Computed values

The reaction AlCl3(g) → AlCl2* + Cl* (dissociative adsorption) at two bonded surface atoms (bare Ge and bare Ge) on H-terminated Ge(110) except at the reaction site (A = 1.36 nm² per surface cell) was studied in r2SCAN+rVV10 (remark: this method missed its lab check on barriers), where its ΔE‡ (from the adsorbed state) equals 0.25 eV, its ΔE_TS with reactants at infinite separation as reference equals -1.34 eV and its activation energy of the reverse reaction equals 0.00 eV.